{"formula": "clean amorphous InGaZnO4 surface", "case": "surface Ga atom (bonded to 4 O, and to N of the adsorbate; 1.9 Å below the adsorbate-free surface's top heavy atom) beside intact adsorbed SiH(NMe2)3, areal coverage of 0.86 per square nanometer", "xc": "PBEsol ΔSCF on r2SCAN+rVV10 geometries", "remark": "its lab check passed, but had no case like this; one small patch, and a learned potential made the glass; at best metastable, as a reacted form is lower; a bond of the surface opens", "gallium 2p3/2 core-electron binding energy shift (ΔCEBE) from the same level in the substrate [eV]": -0.06}